First-principles data

Ti3WIr2 in P4/mmm, tetragonal
functional: HSE
calculated band gap: 0.00 eV

Ba2Mg5Ag5 in Pmmm
functional: LAK
electronic DOS in a window of about ±0.4 eV centered on the Fermi energy: 0.515 states/eV per atom